In the lab, GaP (F-43m) shows a = 5.45 Å (zincblende, table headed low temperature) and a density of 4.138 g/cm³ (zinc blende). DFT-PBE predicts that zinc-blende GaP (space group F-43m) has a lattice constant a of 5.510 Å, a density of 3.998 g/cm³, a mean distance to the nearest neighbour of 2.386 Å and a mean distance from Ga to its 4 nearest neighbours of 2.386 Å. DFT (LDA) gives a neutral H interstitial in Ga3Al2BAsSb5 (space group P1) (24-atom cell) a largest shift of a host atom of 0.553 Å.